amorphous InGaZnO4 of low density (5.53 g/cm³), In atom (neighbours O at 2.09, 2.13, 2.18, 2.18, 2.19 and 2.19 Å; nearest metal Zn at 2.96 Å; 4.18 Å from the defect) at interstitial H (charge 0; as H on metal; nearest metals Zn at 1.7 Å, Zn at 1.8 Å, Ga at 2.6 Å, Ga at 3.3 Å and Zn at 3.3 Å) by HSE06 on r2SCAN geometries (remark: a learned potential made the glass; this form is never the stable one in HSE06) -> N_s↑ − N_s↓ in the atom's PAW sphere -0.003 electrons, α minus β p-electron population in the atom's PAW sphere 0.002 electrons, net spin of d character in the atom's projector augmented-wave sphere 0.005 electrons